With DFT (r2SCAN), we obtain for ScIrPtSn in F-43m, cubic an ε″ (interband, 3 eV) of 12 and an ε″ (interband, 5 eV) of 14.
With DFT (r2SCAN), we obtain for Y2ZnGa3 in Imm2, orthorhombic an ε″ (interband, 3 eV) of 14 and an ε″ (interband, 5 eV) of 9.3.